Within HSE06 ΔSCF on r2SCAN+rVV10 geometries, a Sb atom (in HIOSb; bonded to O and I, and to O of the surface) of the adsorbed product of the step O-SbI2* + H2O → O-SbI(OH)* + HI (earlier: SbI3 binds at O-H and loses I as HI) on silanol-terminated SiO$_{2}$ (α-cristobalite, (101) face) with 4.9 single ≡Si–OH sites per nm² (coverage 0.61 per nm²) (remark: not checked against measurements; the product may have lower forms; less sure, as electrons probably drifted into a level that the hole pulls down) is found to have a Sb 3d5/2 CLS relative to Sb coordinated to 3 I in an isolated SbI$_{3}$ molecule of 0.27 eV.